DFT results

formula & space group & method & remark & mixing energy relative to Ag$_{2}$O and Ag$_{2}$S in the Pn$\bar{3}$m structure [meV/atom] \\
\hline
Ag$_{8}$S$_{3}$O & F$\bar{4}$3m & PBEsol & doubtful: the cell and its end members may not have kept one structure & 30.75 \\